formula & symmetry & case & lab value & theory & calculated band-gap energy [eV] \\
\hline
LuScAl2O6 & Imm2 & - & - & DFT-HSE06 & 5.63 \\
trigonal InAl2As3 & #156 & uniaxial strain ∥ [0001]: +2.4%, transverse dimensions constant & - & GW (G₀W₀@PBE) & 1.06 \\
defect chalcopyrite HgGa2Se4 & - & uniaxial strain ∥ [001]: +1.5%, transverse dimensions constant & unstrained HgGa2Se4 (I-4): band gap = 1.95 eV (single crystal, photoelectric measurements) & DFT (LDA) & 0.84 \\
tetragonal Ag3CuCo2Sn2 & #115 & - & - & DFT-PBEsol & 0.00 \\